According to DFT-r2SCAN, Cu2GeSe3 [Cmc21] (-1.5% biaxial strain in the (010) plane, other dimensions held) has an energy relative to the unstrained cell of 5.391 meV/atom and a mean in-plane stress, positive in tension of -2.571 GPa.
According to PET-OMat-S (machine-learned potential), Pd$_5$Ag$_2$Cu$_2$Sn$_3$ [Imm2, #44] (+2.4% uniaxial strain along [001]) has an energy relative to the unstrained cell of 1.785 meV/atom and a uniaxial stress, positive in tension of 1.449 GPa.
According to rigid-ion Morse (force field), MnAl$_2$TiO$_6$ [R3, #146] (-1% biaxial strain in the (0001) plane) (remark: not the ground state) has an energy relative to the unstrained cell of 2.808 meV/atom and a mean in-plane stress, positive in tension of -4.715 GPa.
According to non-SCC DFTB (tight binding), β-tridymite silica [P6$_3$/mmc, #194] (+2.25% shear strain between [11-20] and [0001]) has an energy relative to the unstrained cell of 1.217 meV/atom and a shear stress of 1.069 GPa.